Computed values

Within ωB97X-D3(BJ), the saddle point for the gas-phase TiF4 + SiH2I2 → TiF3I + SiH2FI ligand-exchange reaction (singlet path) is found to have a forming Si–F bond length of 1.79 Å and a Mayer's bond order for the nascent silicon-fluorine bond of 0.62. the third intermediate in the aqueous cleavage of the Si-F bond of SiF3-F by NH3 (3 further explicit waters, etchant at 1 mol/L, associative path; at this point: adduct) was studied in B3LYP-D4/C-PCM, where its Si–F_LG distance (LG: leaving group) equals 1.692 Å. gaseous SiF(NMe2)3⁺ (doublet, cation of: tris(dimethylamino)fluorosilane) was studied in ωB97X-D3(BJ), where its interatomic distance d(Si-F) equals 1.585 Å, its shortest distance from the central silicon atom to a ligand nitrogen atom equals 1.662 Å, its maximum centre-to-ligand Si–N distance equals 1.735 Å, its smallest F–Si–N bond angle equals 106 deg, its ∠(F–Si–N)_max equals 119 deg and its smallest ∠(N–Si–N) equals 98 deg. Within ωB97X-D3(BJ), the saddle point for the gas-phase ZrF4 + SiH2Cl2 → ZrClF3 + SiH2ClF ligand-exchange reaction (singlet path) is found to have a forming Si–F bond length of 1.80 Å and a Mayer's bond order for the nascent silicon-fluorine bond of 0.61. Within ωB97X-D3(BJ), gaseous SiFBr2⁺ (singlet, cation of: dibromofluorosilyl radical) is found to have an interatomic distance d(Si-F) of 1.545 Å, a silicon–bromine distance (centre to ligand) of 2.087 Å, a θ(Br–Si–Br) of 125 deg and a θ(Br–Si–F) of 117 deg. the saddle point for the gas-phase MoOF4 + SiH2Cl2 → MoH(O)F3 + SiHCl2F ligand-exchange reaction (singlet path) was studied in ωB97X-D3(BJ), where its forming Si–F bond length equals 2.03 Å and its Mayer's bond order for the nascent silicon-fluorine bond equals 0.37. the reactant complex of the gas-phase ligand exchange RuOF4 + SiH3N(CH3)2 → RuO(N(CH3)2)F3 + SiH3F (singlet) was studied in ωB97X-D3(BJ), where its silicon–fluorine distance for the bond that the reaction forms equals 2.15 Å and its silicon-fluorine bond order from Mayer analysis for the bond that the reaction forms equals 0.28. Within ωB97X-D3(BJ), the product complex of the gas-phase ligand exchange ZrF4 + Si2H6 → ZrHF3 + SiH3SiH2F (singlet) is found to have a silicon–fluorine distance for the bond that the reaction forms of 1.67 Å and a silicon-fluorine bond order from Mayer analysis for the bond that the reaction forms of 0.82. Within ωB97X-D3(BJ), the pre-reaction complex of the gas-phase ligand exchange TiF4 + SiH3N(CH3)2 → Ti(N(CH3)2)F3 + SiH3F (singlet) is found to have a silicon–fluorine distance for the bond that the reaction forms of 2.94 Å and a silicon-fluorine bond order from Mayer analysis for the bond that the reaction forms of 0.00. gaseous SiF(OH)3 was studied in PBE0-D3(BJ), where its Si-L bond length (L bound through F) equals 1.584 Å, its Si-L bond length (L bound through O) equals 1.627 Å, its IAO net atomic charge on the central silicon atom equals 1.92 e and its Q_Bader of the central Si equals 3.29 e. Within B3LYP-D4/C-PCM, the first intermediate in the aqueous cleavage of the Si-F bond of Si(OH)2F-F by acid hydrolysis with H3O⁺ (3 further explicit waters, etchant at 1 mol/L, associative path; at this point: adduct) is found to have a Si–F_LG distance (LG: leaving group) of 1.626 Å. the intermediate in the aqueous cleavage of the Si-F bond of Si(OSiH3)2(OH)-F (a cluster model of fluorinated SiO2) by OH⁻ (3 further explicit waters, etchant at 1 mol/L, associative path; at this point: adduct) was studied in B3LYP-D4/C-PCM, where its Si–F_LG distance (LG: leaving group) equals 1.764 Å.